With PBE linear response, we obtain for iron cobalt carbide (Fe4Co4C) (I4/mmm, No. 139) (transition: Curie) a Curie-Weiss temperature by linear response of 1549 K and a magnon bandwidth by linear response of 945 meV. Calculations on manganese zinc phosphide (Mn2ZnP2) (P-4m2, No. 115) (transition: Curie) with r2SCAN linear response yield a Curie-Weiss temperature by linear response of -2026 K. Calculations on lanthanum copper rhodium oxide (La2CuRhO6) (R-3, No. 148) (transition: Curie) with r2SCAN linear response yield a Curie-Weiss temperature by linear response of 370 K, a magnon bandwidth by linear response of 432 meV and a spin-wave stiffness by linear response of 911 meV Å². Calculations on β-TiCl3 (P6_3/mcm, No. 193) with r2SCAN linear response yield a Curie-Weiss temperature by linear response of -549 K. Calculations on the Y-Fe-Co compound YFe3Co2 (Cmmm, No. 65) (transition: Curie) with r2SCAN linear response yield a Curie-Weiss temperature by linear response of 2259 K, a magnon bandwidth by linear response of 943 meV and a spin-wave stiffness by linear response of 681 meV Å². With r2SCAN linear response, we obtain for rubidium palladium chromium sulfide (Rb2PdCr9S16) (P1, No. 1) a Curie-Weiss temperature by linear response of 95 K. With r2SCAN linear response, we obtain for thallium vanadium chloride (TlVCl3) (P6_3/mmc, No. 194) (transition: Néel) a Curie-Weiss temperature by linear response of -428 K. With PBE linear response, we obtain for cobalt hydride (Co9H) (I4/mmm, No. 139) (transition: Curie) a Curie-Weiss temperature by linear response of 1802 K, a magnon bandwidth by linear response of 918 meV and a spin-wave stiffness by linear response of 535 meV Å². Experiment gives CoO (Fm-3m) a Curie-Weiss temperature of -330 K (fcc magnetic ion lattice). Calculations on wurtzite CoO with r2SCAN linear response yield a Curie-Weiss temperature by linear response of -358 K. Calculations on manganese nickel aluminum hydride (MnNi6AlH) (F-43m, No. 216) (transition: Curie) with PBE linear response yield a Curie-Weiss temperature by linear response of 542 K.